First-principles data

When CH₃/Ru(101̄5) (1.35 nm² cell) is calculated with rev-vdW-DF2 (remark: at best metastable in rev-vdW-DF2), the average adsorption energy per adsorbate at a coverage of 11.8 nm⁻² (negative if bound) is -1.84 eV.